DFT results

According to EAM (force field), the rhombohedral CoPtNiAl (11-20) surface (R3m) (5.4 Å thick film) has a surface energy γ of 2.0 J m⁻².

According to LAK, neutral antisite Se on the Cr sublattice (next to 3 S and 3 Se) in trigonal Cr2S3Se (P3m1) (24-atom supercell) (remark: doubtful: the moment doesn't fit the electron count, so bands are partly filled on this k-mesh) has a net spin magnetisation per cell of 5.624 Bohr magnetons and a maximum atom-resolved spin moment of 2.665 Bohr magnetons.